V6RhPd (space group No. 200), C_i^{0} center, 32-atom host supercell
functional: HISS
density of states within about 0.4 eV of the Fermi energy: 0.640 states/eV per atom

CsTiSe2 (space group No. 15)
functional: r²SCAN
bulk modulus: 15 GPa

beta-Li3PO4, N_O center (site 3 of 3), 1 out of 16
functional: AM05
remark: doubtful: it includes the strain energy of another functional's geometry
energy of substitution: 5.24 eV

Sc3ZrGa12 (space group No. 123), Va_Ga^{0} center (site 2 of 5), 32-atom host supercell
functional: r²SCAN
remark: doubtful
density of states within about 0.4 eV of the Fermi energy: 0.328 states/eV per atom

Co2GaGe2 (space group No. 164), (0001) surface, slab thickness = 18.9 Å
functional: PBEsol
computed E_gap: 0.00 eV

LiNbO3-type LiTaO3, Fe_Li center, 1 out of 8
functional: TM
total magnetization of the cell: 3 μB
maximum site-projected spin moment: 3.185 μB

SnGe7Si4 (space group No. 6), Va_Ge^{0} center (site 4 of 7), vs. pure elements, 24 atoms/cell
functional: LDA
remark: doubtful: it includes the strain energy of another functional's geometry
ΔE_f: 2.68 eV

NiSiO3 (space group C2/c), (001) surface, 9.7 Å film
functional: HSE06
remark: doubtful: the cells may differ in a second way, such as a distortion that only some of them made, so their differences needn't come from the stated change
computed E_gap: 3.51 eV

Nb4Cr4Sn (space group No. 44)
functional: r²SCAN
density of states within about 0.4 eV of the Fermi energy: 0.835 states/eV per atom
mixing enthalpy with respect to I4/mmm Nb8Sn and I4/mmm Cr8Sn: 60.59 meV/atom

Zr2Ta3Si4 (space group P21/c), (010) surface, 13.6 Å film
functional: PBEsol
specific surface energy: 2.76 J/m²

δ-Sb2Te
functional: rev-vdW-DF2
density of states within about 0.4 eV of the Fermi energy: 0.167 states/eV per atom

Ba2Ga6SiGe (space group Amm2)
functional: r²SCAN
cell volume per atom: 22.3 Å³ per atom

HfSSe (space group P-1), Cl substituting for S, 1 in 12
functional: rSCAN
remark: doubtful: it includes the strain energy of another functional's geometry
energy of substitution: -0.05 eV

Mg3Ga2Al, film, in (010) orientation,, ~7 Å thick ({001} of the parent tetragonal lattice)
functional: HSE12+SOC
density of states within about 0.2 eV of the Fermi energy: 0.326 states/eV per atom

Pd2AuSnSb (space group No. 156)
functional: HSE12s
density of states within about 0.4 eV of the Fermi energy: 0.298 states/eV per atom

Ca4Mg (space group No. 114), (001) surface, slab thickness = 11.5 Å
functional: WC
remark: doubtful: it includes the strain energy of another functional's geometry
specific surface energy: 0.78 J/m²